Computed values

Crystal; Space group; Theory; Remark; Result
Au2Ti; Cmcm; DFT-PBEsol; doubtful; lattice constant b 12.14 angstrom
Cu1 F1 S1; C2/m; r²SCAN+D3(BJ); -; "lattice constant b 5.051 angstrom; cell parameter along the c axis 7.300 angstrom; crystal density 4.429 g/cm3; mean NN distance 1.947 angstrom; β (conventional cell) 96.63 °; average bond length from Cu to its 3 closest atoms 2.076 angstrom"